We ran rev-vdW-DF2 on adsorbed Mo(NH)(OH)Cl2 on β-phase Mo2N(001) with a mixed Mo–N termination (remark: the program warned about an electronic state) and found that its nearest-neighbour distance from adsorbate Mo to surface Mo is 2.81 angstrom, its shortest Cl-Mo distance (adsorbate Cl, surface Mo) is 2.48 angstrom, its shortest N-Mo distance (adsorbate N, surface Mo) is 2.02 angstrom, its shortest O-Mo distance (adsorbate O, surface Mo) is 2.11 angstrom, its maximum Mo-Cl bond length within the adsorbate is 2.48 angstrom and its d(Mo–N) in the adsorbate is 1.87 angstrom.